First-principles data

compound  case  method  remark  result
BH$_2$OC(CF$_3$)(CHC(CF$_3$)(O)) on Ir(100)  -  optB88-vdW//rev-vdW-DF2  the same calculation in rev-vdW-DF2 missed its lab check; a lower, chelated state may have been missed; some starts fell apart, so it may be short-lived  binding energy to the surface (negative if bound) -1.71 eV; E$_f$ vs. BH$_3$(g), H$_2$O(g), CH$_4$(g), HF(g) and H$_2$(g) 6.26 eV
pyridine adsorbed on α-cristobalite SiO2(101) with 4.9 OCH3 per nm²  molecular adsorbate, areal density 0.61 nm⁻²  rev-vdW-DF2//r2SCAN+rVV10  not checked against measurements; distant slab atoms move, so it may depend on the cell's size  ΔE$_{ads}$ (negative means binding) -0.37 eV
Ta(NtBu)(NEt2)3 adsorbed on bare wurtzite ZnO(10-10)  molecular adsorbate, areal density 0.54 nm⁻²  RPBE-D3//r2SCAN+rVV10  not checked against measurements  ΔE$_{ads}$ (negative means binding) -3.09 eV
atomic F adsorbed on Si-terminated Mo3Si(110) precovered with 14.8 F per nm²  1.35 nm² cell  r2SCAN+rVV10//rev-vdW-DF2  the same calculation in rev-vdW-DF2 missed its lab check on clean surfaces; the surface itself rearranges; the layer has a lower arrangement that the search missed; may include a further rebuilding of the surface  binding energy to the surface (negative if bound) -4.62 eV
NO on Si(100)-(2×1) where every dimer carries one NH$_2$ on one atom and one H on the other, the NH$_2$ always on the same side of the row  molecular adsorbate, areal density 0.85 nm⁻²  RPBE-D3//r2SCAN+rVV10  not checked against measurements; at best metastable, as a reacted form is lower in r2SCAN+rVV10  ΔE$_{ads}$ (negative means binding) -0.21 eV
NiCp(NO) adsorbed on Ni-terminated δ-Ni2Si(100) (axes b < a < c) precovered with 7.6 H per nm²  supercell area of 1.05 nm²  RPBE//rev-vdW-DF2  the same calculation in rev-vdW-DF2 missed its lab check on clean surfaces; the layer rearranges into a higher form than its reference, and a lower one may exist  binding energy to the surface (negative if bound) -0.82 eV
SiCl$_4$ on Si-terminated tetragonal WSi$_2$(112) with 4.8 CH$_3$ nm⁻² preadsorbed  supercell area of 1.24 nm²  r2SCAN+rVV10//rev-vdW-DF2  the same calculation in rev-vdW-DF2 missed its lab check on clean surfaces  binding energy to the surface (negative if bound) -0.27 eV; ΔE$_{ads}$ relative to the clean surface (positive = weaker adsorption) 0.15 eV
NH$_3$ adsorbate on Ru(10$\bar{1}$5) predosed with 2.2 tmm per square nanometre  1.35 nm² cell, tmm: trimethylenemethane  optB88-vdW//rev-vdW-DF2  the same calculation in rev-vdW-DF2 missed its lab check on clean surfaces; the layer rearranges into a lower form than its reference; the layer has a lower arrangement that the search missed; the search may have missed a lower arrangement of the layer  binding energy to the surface (negative if bound) -1.07 eV; ΔE$_{ads}$ relative to the clean surface (positive = weaker adsorption) 0.26 eV
atomic Cl adsorbed on Al-terminated Al3Ti(110) precovered with 11.4 Cl per nm²  1.4 nm² cell  r2SCAN+rVV10//rev-vdW-DF2  the same calculation in rev-vdW-DF2 missed its lab check on clean surfaces; the surface itself rearranges; the layer rearranges into a lower form than its reference; an adsorbed state may be short-lived; may include a further rebuilding of the surface  binding energy to the surface (negative if bound) -3.03 eV; ΔE$_{ads}$ relative to the clean surface (positive = weaker adsorption) 0.71 eV
Si2H6 adsorbed on Ru/Si-terminated CsCl-type RuSi(110) precovered with 3.1 PF3 per nm²  0.97 nm² cell  rev-vdW-DF2  this method missed its lab check on clean surfaces; an adsorbate has partly split; it may split as it lands  binding energy to the surface (negative if bound) -2.21 eV; ΔE$_{ads}$ relative to the clean surface (positive = weaker adsorption) 0.63 eV
Ru(EtCp)2 adsorbed on a free monolayer of WS2  molecular adsorbate, areal density 0.72 nm⁻²  r2SCAN+rVV10  not checked against measurements  ΔE$_{ads}$ (negative means binding) -0.67 eV
Cl2 adsorbed on aminated monoclinic HfO2(001), with 3.8 bridging NH2 and 3.8 bridging OH per nm²  coverage 0.95 per nm², intact  rev-vdW-DF2//r2SCAN+rVV10  not checked against measurements; the surface is metastable, as it has a lower form; at best metastable, as a reacted form is lower in r2SCAN+rVV10; a bond of the surface opens  ΔE$_{ads}$ (negative means binding) -0.59 eV